DFT results

transition-state theory on optB88-vdW//r2SCAN+rVV10 predicts that HfCl4 adsorbed on a full inhibitor layer of 1,2-ethanedithiol (bound by ethanedithiol → C2H4* + 2 S* + H2; 2.0 per nm²) on clean W(110) (simulation cell cross-section 1.48 nm²) (remark: not checked against measurements; the inhibitors move aside, over an unknown barrier; with estimated vibrations) has a Arrhenius activation energy of molecular desorption (250 °C) of 0.98 eV, a log10 of the rate constant of molecular desorption in s⁻¹ (150 °C) of 6.6, a log10 of the rate constant of molecular desorption in s⁻¹ (250 °C) of 8.8 and a log10 of the rate constant of molecular desorption in s⁻¹ (350 °C) of 10.3. transition-state theory on optB88-vdW//r2SCAN+rVV10 predicts that MoCl5 adsorbed on Ru(0001), with a full layer of H in fcc hollows (1.01 nm² cell) (remark: not checked against measurements; another reaction may be faster; crowded by its periodic images; the adsorbed molecule is an ion) has a Arrhenius activation energy of molecular desorption (250 °C) of 0.67 eV, a log10 of the rate constant of molecular desorption in s⁻¹ (150 °C) of 8.7, a log10 of the rate constant of molecular desorption in s⁻¹ (250 °C) of 10.3, a log10 of the rate constant of molecular desorption in s⁻¹ (350 °C) of 11.3 and a log10 of the rate constant of molecular desorption in s⁻¹ (450 °C) of 12.0. transition-state theory on ωB97M-V//r2SCAN+rVV10 gives tetrakis(dimethylamido)zirconium adsorbed on a full inhibitor layer of (dimethylamino)trimethylsilane (bound by SiMe3(NMe2) + H* → SiC3H9* + C2H7N; 2.8 per nm²) on a-SiO$_2$ (4.1 OH/nm²) (simulation cell cross-section 1.45 nm²) (remark: not checked against measurements; one patch of a glass that a learned potential made; the slab has a lower form; with estimated vibrations) a Arrhenius activation energy of molecular desorption (250 °C) of 0.77 eV, a log10 of the rate constant of molecular desorption in s⁻¹ (150 °C) of 9.8, a log10 of the rate constant of molecular desorption in s⁻¹ (250 °C) of 11.6 and a log10 of the rate constant of molecular desorption in s⁻¹ (350 °C) of 12.7. transition-state theory on optB88-vdW//r2SCAN+rVV10 gives HfCl4 adsorbed on a full inhibitor layer of 3-hexyne (bound by hexyne → C6H9* + ½ H2; 3.3 per nm²), less one molecule per cell, on bare Mo(110) (1.54 nm² cell) (remark: not checked against measurements; it binds more strongly between the inhibitors; with estimated vibrations) a Arrhenius activation energy of molecular desorption (250 °C) of 0.53 eV, a log10 of the rate constant of molecular desorption in s⁻¹ (150 °C) of 10.1, a log10 of the rate constant of molecular desorption in s⁻¹ (250 °C) of 11.3 and a log10 of the rate constant of molecular desorption in s⁻¹ (350 °C) of 12.1. transition-state theory on r2SCAN+rVV10 predicts that tetraisopropoxohafnium adsorbed on a full inhibitor layer of acetylacetone (enol) (bound by Hacac → C5H7O2* + ½ H2; 2.7 per nm²), less one molecule per cell, on clean Cu(111) (simulation cell cross-section 1.48 nm²) (remark: not checked against measurements; with estimated vibrations) has a Arrhenius activation energy of molecular desorption (250 °C) of 1.11 eV, a log10 of the prefactor of molecular desorption in s⁻¹ (250 °C) of 21.0, a log10 of the rate constant of molecular desorption in s⁻¹ (150 °C) of 7.8, a log10 of the rate constant of molecular desorption in s⁻¹ (250 °C) of 10.4 and a log10 of the rate constant of molecular desorption in s⁻¹ (350 °C) of 12.1. transition-state theory on ωB97M-V//r2SCAN+rVV10 gives GeH4 adsorbed on 2×1-reconstructed Si(100) with both atoms of each dimer terminated by one Cl apiece (simulation cell cross-section 1.18 nm²) (remark: not checked against measurements) a Arrhenius activation energy of molecular desorption (250 °C) of 0.05 eV, a log10 of the rate constant of molecular desorption in s⁻¹ (150 °C) of 12.6, a log10 of the rate constant of molecular desorption in s⁻¹ (250 °C) of 12.8, a log10 of the rate constant of molecular desorption in s⁻¹ (350 °C) of 12.8 and a log10 of the rate constant of molecular desorption in s⁻¹ (450 °C) of 12.8. transition-state theory on rev-vdW-DF2//r2SCAN+rVV10 predicts that Mo(CO)6 adsorbed on a full inhibitor layer of benzenethiol (bound by PhSH + OH* → C6H5S* + H2O; 2.7 per nm²), less one molecule per cell, on a-Al$_2$O$_3$ (7.2 OH/nm²) (simulation cell cross-section 1.11 nm²) (remark: not checked against measurements; a better pose may have been missed; one patch of a glass that a learned potential made; the slab has a lower form; with estimated vibrations) has a Arrhenius activation energy of molecular desorption (250 °C) of 0.51 eV, a log10 of the rate constant of molecular desorption in s⁻¹ (150 °C) of 11.4 and a log10 of the rate constant of molecular desorption in s⁻¹ (250 °C) of 12.6. transition-state theory on optB88-vdW//r2SCAN+rVV10 gives tetrakis(dimethylamido)molybdenum adsorbed on a full inhibitor layer of acetic acid (bound by AcOH + NH2* → C2H3O2* + NH3; 4.3 per nm²) on amorphous Si$_3$N$_4$ surface with 4.3 NH$_2$ nm⁻² and 4.3 NH nm⁻² (simulation cell cross-section 1.16 nm²) (remark: not checked against measurements; one patch of a glass that a learned potential made; the slab has a lower form; with estimated vibrations) a Arrhenius activation energy of molecular desorption (250 °C) of 0.83 eV, a log10 of the rate constant of molecular desorption in s⁻¹ (150 °C) of 8.8, a log10 of the rate constant of molecular desorption in s⁻¹ (250 °C) of 10.7 and a log10 of the rate constant of molecular desorption in s⁻¹ (350 °C) of 11.9. transition-state theory on HSE06-D3(BJ)//r2SCAN+rVV10 predicts that tetrakis(dimethylamido)hafnium adsorbed on a full inhibitor layer of (dimethylamino)trimethylsilane (bound by SiMe3(NMe2) + H* → SiC3H9* + C2H7N; 2.5 per nm²), less one molecule per cell, on amorphous HfO2 with 6.7 OH per nm² (1.19 nm² cell) (remark: not checked against measurements; one patch of a glass that a learned potential made; with estimated vibrations) has a Arrhenius activation energy of molecular desorption (250 °C) of 1.13 eV, a log10 of the rate constant of molecular desorption in s⁻¹ (150 °C) of 5.6, a log10 of the rate constant of molecular desorption in s⁻¹ (250 °C) of 8.2 and a log10 of the rate constant of molecular desorption in s⁻¹ (350 °C) of 9.9. transition-state theory on optB88-vdW//r2SCAN+rVV10 gives acetylacetone (enol) adsorbed on OH-terminated disordered RuO$_2$ layer on Ru(0001) at 3.8 OH/nm², modelling native ruthenium oxide (simulation cell cross-section 1.57 nm²) (remark: not checked against measurements; its electronic state is in doubt; one patch of a glass that a learned potential made) a Arrhenius activation energy of molecular desorption (250 °C) of 1.09 eV, a log10 of the rate constant of molecular desorption in s⁻¹ (150 °C) of 5.9, a log10 of the rate constant of molecular desorption in s⁻¹ (250 °C) of 8.4, a log10 of the rate constant of molecular desorption in s⁻¹ (350 °C) of 10.0 and a log10 of the rate constant of molecular desorption in s⁻¹ (450 °C) of 11.2. transition-state theory on optB88-vdW//r2SCAN+rVV10 gives TiCl4 adsorbed on a full inhibitor layer of butanethiol (bound by BuSH → C4H9S* + ½ H2; 5.6 per nm²), less one molecule per cell, on bare TiN(100) surface (simulation cell cross-section 1.78 nm²) (remark: not checked against measurements; its electronic state is in doubt; the reference layer relaxed to a lower form; with estimated vibrations) a Arrhenius activation energy of molecular desorption (250 °C) of 0.47 eV, a log10 of the rate constant of molecular desorption in s⁻¹ (150 °C) of 10.6, a log10 of the rate constant of molecular desorption in s⁻¹ (250 °C) of 11.7 and a log10 of the rate constant of molecular desorption in s⁻¹ (350 °C) of 12.4. transition-state theory on r2SCAN+rVV10 gives MoCl5 adsorbed on a full inhibitor layer of butanethiol (bound by BuSH + OH* → C4H9S* + H2O; 4.1 per nm²), less one molecule per cell, on amorphous WO$_3$ with 4.1 OH/nm² (model of the native oxide on W) (simulation cell cross-section 1.46 nm²) (remark: not checked against measurements; one patch of a glass that a learned potential made; with estimated vibrations) a Arrhenius activation energy of molecular desorption (400 °C) of 1.24 eV, a log10 of the prefactor of molecular desorption in s⁻¹ (400 °C) of 17.3, a log10 of the rate constant of molecular desorption in s⁻¹ (250 °C) of 5.3, a log10 of the rate constant of molecular desorption in s⁻¹ (400 °C) of 8.0 and a log10 of the rate constant of molecular desorption in s⁻¹ (550 °C) of 9.7. transition-state theory on rev-vdW-DF2//r2SCAN+rVV10 gives bis(cyclopentadienyl)dimethylhafnium adsorbed on a-Ta$_2$O$_5$ (4.7 OH/nm²) (simulation cell cross-section 1.27 nm²) (remark: not checked against measurements; one patch of a glass that a learned potential made; the slab has a lower form) a Arrhenius activation energy of molecular desorption (250 °C) of 1.02 eV, a log10 of the rate constant of molecular desorption in s⁻¹ (150 °C) of 6.5, a log10 of the rate constant of molecular desorption in s⁻¹ (250 °C) of 8.9, a log10 of the rate constant of molecular desorption in s⁻¹ (350 °C) of 10.4 and a log10 of the rate constant of molecular desorption in s⁻¹ (450 °C) of 11.5. transition-state theory on rev-vdW-DF2//r2SCAN+rVV10 predicts that HfI4 adsorbed on amorphous MoO3 with 4.1 OH per nm² (a model of molybdenum's native oxide) (1.46 nm² cell) (remark: not checked against measurements; includes a rearrangement of the surface; one patch of a glass that a learned potential made) has a Arrhenius activation energy of molecular desorption (250 °C) of 1.11 eV, a log10 of the rate constant of molecular desorption in s⁻¹ (150 °C) of 4.9, a log10 of the rate constant of molecular desorption in s⁻¹ (250 °C) of 7.5, a log10 of the rate constant of molecular desorption in s⁻¹ (350 °C) of 9.2 and a log10 of the rate constant of molecular desorption in s⁻¹ (450 °C) of 10.4. transition-state theory on optB88-vdW//r2SCAN+rVV10 predicts that TiCl4 adsorbed on a-TiO$_2$ (4.1 OH/nm²) (simulation cell cross-section 1.46 nm²) (remark: not checked against measurements; one patch of a glass that a learned potential made; the adsorbed molecule has a nearly broken bond) has a Arrhenius activation energy of molecular desorption (250 °C) of 1.31 eV, a log10 of the rate constant of molecular desorption in s⁻¹ (150 °C) of 2.0, a log10 of the rate constant of molecular desorption in s⁻¹ (250 °C) of 5.0, a log10 of the rate constant of molecular desorption in s⁻¹ (350 °C) of 7.0 and a log10 of the rate constant of molecular desorption in s⁻¹ (450 °C) of 8.4.